Task: estimate the r2SCAN+rVV10//rev-vdW-DF2 result for cyclo[C(C(C)(CH₃))CHCHC(CH₂)CHCH]* + O* → cyclo[C(C(C)(CH₂))CHCHC(CH₂)CHCH]* + OH* on Ru(0001) (remark: the same calculation in rev-vdW-DF2 missed its lab check; the barrier may be too low, as DFT didn't follow the whole path).
Answer: E_a relative to separately adsorbed reactants 1.68 eV

Task: estimate the r2SCAN+rVV10//rev-vdW-DF2 result for the reaction CHCHCHCHCCH* + O* → CHCCHCHCCH* + OH* on Mo(111) (remark: the same calculation in rev-vdW-DF2 missed its lab check).
Answer: E_a relative to separately adsorbed reactants 1.35 eV